antimony telluroiodide (C2/m, #12), S incorporated on the Te sublattice (S_{Te}), sublattice concentration 1/12
functional: DFT-LDA
remark: doubtful: it includes the strain energy of another functional's geometry
substitution energy E_sub: -0.36 eV

HfW₂RuO₈ (Cmm2, #35), N incorporated on the O sublattice (N_{O}) (site 1 of 4), sublattice concentration 1/16
functional: DFT (PBEsol)
substitution energy E_sub: 2.62 eV

ordered PtSSe₀.₂₅Te₀.₇₅ (Cm, #8), Br incorporated on the S sublattice (Br_{S}) (site 1 of 3), sublattice concentration 1/12
functional: vdW-DF3-opt1
remark: doubtful: it includes the strain energy of another functional's geometry
substitution energy E_sub: 0.47 eV

TiMoSiGe (Pmm2, #25), Al incorporated on the Ge sublattice (Al_{Ge}), sublattice concentration 1/8
functional: r2SCAN meta-GGA
substitution energy E_sub: 0.07 eV

Co₂NiB (C2, #5), Fe incorporated on the Ni sublattice (Fe_{Ni}), sublattice concentration 1/8
functional: HSE06 hybrid DFT
remark: doubtful: it includes the strain energy of another functional's geometry
substitution energy E_sub: -0.15 eV

D022 vanadium trialuminide (I4/mmm, #139), Au incorporated on the Al sublattice (Au_{Al}) (site 2 of 2), sublattice concentration 1/27
functional: r²SCAN+rVV10
substitution energy E_sub: 0.23 eV

CaYAu2Ga4 (Amm2), Zr substituting for Ca, 1 in 4
functional: HSE06 hybrid DFT
substitution energy E_sub: 0.56 eV

Ta₂Rh₅Ni (Pbam, #55), Pt incorporated on the Ni sublattice (Pt_{Ni}), sublattice concentration 1/4
functional: DFT (PBEsol)
substitution energy E_sub: -0.63 eV

Ca3Pt6PdB2 (C2/m), Al substituting for Pt, 1 in 18
functional: PET-MAD-S 1.6 (machine-learned potential)
substitution energy E_sub: 0.33 eV

YCu₃Al₂ (Cmcm, #63), Lu incorporated on the Y sublattice (Lu_{Y}), sublattice concentration 1/4
functional: HSE06 hybrid DFT
substitution energy E_sub: 0.29 eV

beta-Y2Si2O7 (C2/m), substitutional Mn on the Y site, 1 in 6
functional: r²SCAN+rVV10
substitution energy E_sub: 5.75 eV

PtSi3P2 (P1), Ga substituting for Si (site 3 of 6), 1 in 24
functional: HSE06 hybrid DFT
remark: doubtful: it includes the strain energy of another functional's geometry
substitution energy E_sub: 0.77 eV

Cu₃AsS₄ (I4̄2m, #121), Ir incorporated on the As sublattice (Ir_{As}), sublattice concentration 1/4
functional: SevenNet-0 (machine-learned potential)
substitution energy E_sub: -0.25 eV

zinc-blende ZnSe, Ag incorporated on the Zn sublattice (Ag_{Zn}), sublattice concentration 1/16
functional: DFT (PBEsol)
substitution energy E_sub: 1.88 eV

sodium peroxide (P6₃/mmc, #194), S incorporated on the O sublattice (S_{O}), sublattice concentration 1/16
functional: r²SCAN+D3(BJ)
substitution energy E_sub: 0.72 eV

L12 MnPt3 (Pm-3m), Pb substituting for Mn, 1 in 8
functional: r2SCAN meta-GGA
remark: doubtful
substitution energy E_sub: 1.94 eV

TiMo2Al (F-43m), Ni substituting for Al, 1 in 16
functional: r²SCAN+rVV10
remark: doubtful
substitution energy E_sub: -0.04 eV

Sr3ZrAl2O9 (P-3m1), Sn substituting for Al, 1 in 4
functional: r2SCAN meta-GGA
substitution energy E_sub: 2.05 eV

Mg₂NbRh₄In (P4/mmm, #123), Al incorporated on the In sublattice (Al_{In}), sublattice concentration 1/4
functional: SG4
substitution energy E_sub: -0.91 eV

Y₂RuAgC (P4/mmm, #123), Zr incorporated on the Y sublattice (Zr_{Y}), sublattice concentration 1/12
functional: PET-MAD-S 1.6 (machine-learned potential)
substitution energy E_sub: 0.44 eV

α-lithia, P incorporated on the Li sublattice (P_{Li}), sublattice concentration 1/32
functional: HSE06 hybrid DFT
remark: doubtful: it includes the strain energy of another functional's geometry
substitution energy E_sub: 5.15 eV

V₄InC₂Sb (P6̄m2, #187), Ta incorporated on the vanadium sublattice (Ta_{V}) (site 2 of 2), sublattice concentration 1/16
functional: HSE06 hybrid DFT
substitution energy E_sub: -0.03 eV

LaPdIn₄Ga₂ (P4/mmm, #123), Mg incorporated on the In sublattice (Mg_{In}), sublattice concentration 1/16
functional: r2SCAN meta-GGA
substitution energy E_sub: -0.35 eV

1T-titanium diselenide (P3̄m1, #164), Si incorporated on the Ti sublattice (Si_{Ti}), sublattice concentration 1/9
functional: rVV10
substitution energy E_sub: 2.96 eV

WIrO₆ (Fm3̄m, #225), Mo incorporated on the W sublattice (Mo_{W}), sublattice concentration 1/4
functional: DFT (PBEsol)
remark: doubtful: the cells may be in different spin or electronic states, so their differences needn't come from the stated change
substitution energy E_sub: 0.74 eV

Ti₃IrO (Cmcm, #63), Pb incorporated on the Ir sublattice (Pb_{Ir}), sublattice concentration 1/6
functional: rev-vdW-DF2
remark: doubtful: it includes the strain energy of another functional's geometry
substitution energy E_sub: 3.06 eV

ZrRh3Zn2 (P-3m1), Hf substituting for Zr, 1 in 6
functional: HSE06 hybrid DFT
remark: doubtful: it includes the strain energy of another functional's geometry
substitution energy E_sub: -0.19 eV

Ba6Ga5N (R-3c), Sn substituting for Ga (4-fold site), 1 in 10
functional: PET-MAD-S 1.6 (machine-learned potential)
substitution energy E_sub: -0.23 eV

BeZnSe₂ (Pna2₁, #33), Bi incorporated on the Se sublattice (Bi_{Se}) (site 1 of 2), sublattice concentration 1/16
functional: r2SCAN meta-GGA
substitution energy E_sub: 3.73 eV

calcium orthostannate (Pbam, #55), Sc incorporated on the Ca sublattice (Sc_{Ca}), sublattice concentration 1/8
functional: DFT (PBEsol)
substitution energy E_sub: 0.20 eV

monoclinic Ga2S3 (Cc), Mn substituting for Ga (site 1 of 2), 1 in 24
functional: DFT (PBEsol)
substitution energy E_sub: 1.28 eV

Ti4Pt3NiGe4 (Amm2), P substituting for Ge (next to 4 Pt), 1 in 8
functional: r²SCAN+SOC
substitution energy E_sub: 0.39 eV